First-principles data

* Cr3Ge2 (P-6m2): r²SCAN density of states N(E) averaged over approximately EF ± 0.2 eV 0.621 states/eV per atom, shear modulus (VRH average) 74.68 GPa, VRH Young's modulus 198.3 GPa, elastic stiffness coefficient c11 306.3 GPa, elastic stiffness coefficient c12 176.8 GPa, elastic stiffness coefficient c13 99.63 GPa
* HgSSnTe (Pmm2): LDA density of states N(E) averaged over approximately EF ± 0.2 eV 0.175 states/eV per atom, ⟨vF⟩ 5.514 10⁵ m/s, shear modulus (VRH average) 13.48 GPa, VRH Young's modulus 36.25 GPa, VRH Poisson's ratio 0.345, polycrystalline longitudinal sound velocity 2.751 km s⁻¹
* GePb2Sn (P3m1): revTPSS density of states N(E) averaged over approximately EF ± 0.2 eV 0.568 states/eV per atom, ⟨vF⟩ 7.541 10⁵ m/s
* Mn3Fe3Cd2 (P-6m2): r²SCAN density of states N(E) averaged over approximately EF ± 0.2 eV 0.678 states/eV per atom, DOS spin polarization near EF -42.03 %, largest on-site spin moment 3.246 μ_B
* CeZnCuO4 (I4mm), on the lattice of CeCdCuO4: LAK density of states N(E) averaged over approximately EF ± 0.2 eV 0.139 states/eV per atom
* fcc Cu, 5 GPa: GGA-PBE density of states N(E) averaged over approximately EF ± 0.2 eV 0.292 states/eV per atom, ⟨vF⟩ 10.99 10⁵ m/s
* ReS3SeSn (P3m1), +2.4% [0001] uniaxial strain, lateral dimensions fixed: LDA density of states N(E) averaged over approximately EF ± 0.2 eV 0.514 states/eV per atom
* L12 Ir3Pa, -1.2% isotropic strain within the (001) plane: r²SCAN+SOC density of states N(E) averaged over approximately EF ± 0.2 eV 0.426 states/eV per atom, ⟨vF⟩ 6.362 10⁵ m/s, strain energy 7.259 meV per atom, mean in-plane normal stress in the tension-positive convention -5.926 GPa
* L12 GeNi3 (Pm-3m), lattice fixed to that of Ni3Mn: LDA (remark: doubtful) density of states N(E) averaged over approximately EF ± 0.2 eV 0.450 states/eV per atom
* N5Nb3Ta2 (R-3m), 20 GPa: GGA-PBE density of states N(E) averaged over approximately EF ± 0.2 eV 0.427 states/eV per atom
* C2SiTa (P-4m2): PBE+SOC density of states N(E) averaged over approximately EF ± 0.2 eV 0.545 states/eV per atom, ⟨vF⟩ 3.729 10⁵ m/s
* PtCo3GeS2 (R-3m): LDA (VWN) density of states N(E) averaged over approximately EF ± 0.2 eV 1.091 states/eV per atom, DOS spin polarization near EF 1.54 %, largest on-site spin moment 0.530 μ_B
* PtSi (P6_3/mmc): GGA-PBE density of states N(E) averaged over approximately EF ± 0.2 eV 0.364 states/eV per atom, ⟨vF⟩ 8.899 10⁵ m/s
* CoSi2 (P-3m1), 4 GPa: optB88-vdW density of states N(E) averaged over approximately EF ± 0.2 eV 0.543 states/eV per atom, ⟨vF⟩ 4.405 10⁵ m/s
* Fe2PdPt (Cmmm), 2 GPa: LDA density of states N(E) averaged over approximately EF ± 0.2 eV 0.665 states/eV per atom, ⟨vF⟩ 4.284 10⁵ m/s, DOS spin polarization near EF -42.58 %, largest on-site spin moment 2.845 μ_B
* V2GeSi3 (C2): r²SCAN density of states N(E) averaged over approximately EF ± 0.2 eV 0.464 states/eV per atom
* AsGePZn (P3m1): PBE+D3(BJ) density of states N(E) averaged over approximately EF ± 0.2 eV 0.095 states/eV per atom
* AlCu (Pm-3m), at 6 GPa: r²SCAN density of states N(E) averaged over approximately EF ± 0.2 eV 0.271 states/eV per atom
* Pd2Si4TiZr (Pm), +2% isotropic strain within the (100) plane: vdW-DF-C09 density of states N(E) averaged over approximately EF ± 0.2 eV 0.310 states/eV per atom
* CoNb2NiSi2 (R-3m), lattice fixed to that of W2CoNiSi2: AM05 density of states N(E) averaged over approximately EF ± 0.2 eV 0.895 states/eV per atom
* Mg2PdPt (Fm-3m), +1% axial strain in the [111] direction: GGA-PBE density of states N(E) averaged over approximately EF ± 0.2 eV 0.371 states/eV per atom, ⟨vF⟩ 7.634 10⁵ m/s, strain energy 0.864 meV per atom, uniaxial stress (tension positive) 1.667 GPa
* SrTe6Zr, 2D sheet, both in-plane lattice constants changed by +3.6%: r²SCAN density of states N(E) averaged over approximately EF ± 0.2 eV 0.451 states/eV per atom
* ZrTi2VSi4 (Pmmm), at 3 GPa: r²SCAN density of states N(E) averaged over approximately EF ± 0.2 eV 0.529 states/eV per atom
* Te2Ti, 2D sheet, both in-plane lattice constants changed by +2.4%: GGA-PBEsol density of states N(E) averaged over approximately EF ± 0.2 eV 0.446 states/eV per atom